| Compound | System | Theory | Remark | Result |
|---|---|---|---|---|
| N on O's site in amorphous InGaZnO4 | at an O site originally bonded to Ga at 1.89 Å, Zn at 2.02 Å, In at 2.18 Å, Fermi level at the conduction band minimum, against ½N2 and ½O2 | HSE06 | a learned potential made the glass; not checked against measurements, and a related check on crystals missed; one site in one model | charged-state formation energy (q = +1) 5.85 eV; charged-state formation energy (q = -1) 3.63 eV |
| adlayer of TiCp on Si-terminated C49-TiSi2(021) (axes a < c < b) | 1.9 nm² cell | rev-vdW-DF2 | not checked against measurements | E_form per adsorbate (mean, 3.7 nm⁻², reference states Ti(s), CH4(g), H2(g)) 3.55 eV; E_form per adsorbate (mean, 4.2 nm⁻², reference states Ti(s), CH4(g), H2(g)) 3.76 eV |
| low-cristobalite SiO2 (101) facet terminated by single silanols at 4.9/nm² | S atom (in C7H12HfNS; bonded to H and Hf; accepting an H bond from O, donating an H bond to O) of the adsorbed product of the step O-Hf(C5H5)(NMe2)2* + H2S → O-Hf(C5H5)(NMe2)(SH)* + HNMe2 (earlier: HfCp(NMe2)3 binds at O-H and loses NMe2 as HNMe2), coverage 0.61 per nm² | PBEsol ΔSCF on r2SCAN+rVV10 geometries | its lab check passed, but had no case like this; the product may have lower forms | binding energy Eb of the sulfur 2p3/2 level with respect to the vacuum level of the surface without adsorbates (calibrated to one measured line) 167.91 eV |
| Sc in place of Ga paired with Sc in place of Ga at the 180° domain wall on (21-30) in wurtzite GaN | an IDB* with a kink every 2½ cells, whose step moves those kinks, charge 0, defect at (0.333, 0.667, 0) and (-0.333, 0.333, -0.5) of the non-polar parent's cell, one defect per 87 Å² of wall | LDA on r2SCAN+rVV10 geometries | not checked against measurements | binding energy of the defect to the domain wall, positive for attraction 0.254 eV; absolute difference in defect energy between the two domains 0.000 eV |
| dissociation of adsorbed CF2C(O)CHC(CF3)O into CF3CCHC(CF2)O* and O* on Al-terminated θ-CuAl2(001) | - | r2SCAN+rVV10//rev-vdW-DF2 | the same calculation in rev-vdW-DF2 missed its lab check; further bonds break past the saddle | ETS − EIS, with the adsorbed reactant as initial state 0.30 eV |
| bare W(110) | Si atom (bonded to O and 3 C) of intact adsorbed SiMe3(OMe), coverage 0.88 per nm² | r2SCAN on r2SCAN+rVV10 geometries | the hole is probably overscreened in this small cell | Si Bader charge (core-hole state, incl. hole charge) 2.15 e; adsorbate Bader electron gain in the core-hole state (overstates charge transfer) 0.38 |
| breakdown of CHCOH already adsorbed on rhodium (111) into COH* and CH* | - | r2SCAN+rVV10//rev-vdW-DF2 | not checked against measurements; the slab's lower magnetic state isn't used | energy of reaction with all species adsorbed separately -0.67 eV |
| one fluorine atom introduced into the amorphous Ti37Al27C36 structure | mean over cells | r2SCAN on a learned potential's geometries | a learned potential made the glass; too high, as those sites weren't relaxed in DFT | median energy of its other sites above the most stable 1.56 eV |
| hydrogenated amorphous silicon carbonitride (a-SiCN:H, 39 at.% H, Si36N22C28H54 cell) | reaction Si-N + H2O → Si-OH + H-N of one molecule with one Si-N bond, lowest found in a search over such bonds | r2SCAN+rVV10 | barely checked against measurements; the glass is a bond-switching model; probably about 0.2 eV too low, to judge by coupled cluster on molecules | energy of the transition state with respect to the separated reactants (free molecule and glass) 0.35 eV |
| gas-phase dissociative ionization e⁻ + HfCp(OH)3 → HfCp(OH)2⁺ + OH + 2 e⁻ | - | PBE0-D3(BJ)//ωB97X-D3(BJ) | not checked against measurements | Eth (thermochemical, 0 K) 11.05 eV |
| breakdown of SiF(CH3)2 already adsorbed on ruthenium (0001) into SiFCH3* and CH3* | - | RPBE//rev-vdW-DF2 | not checked against measurements | energy of reaction with all species adsorbed separately -0.35 eV |
| 0.5 ML O(3-fold hollow)/Mo(110)-(2×1) | surface Mo atom (bonded to 2 O and 10 Mo, and to O of the adsorbate; 1.1 Å below the adsorbate-free surface's top heavy atom) beside intact adsorbed iPrOH, coverage 0.89 per nm² | r2SCAN ΔSCF on r2SCAN+rVV10 geometries | - | Mo 3d5/2 core-level binding energy relative to EF (calibrated against one experimental peak) 228.37 eV; Mo 3d5/2 binding energy shift relative to the substrate peak 0.47 eV; initial-state part of BE(Mo 3d5/2) − BE(substrate Mo 3d5/2) 0.55 eV; final-state (screening) contribution to the Mo 3d5/2 binding energy shift from the substrate line -0.08 eV |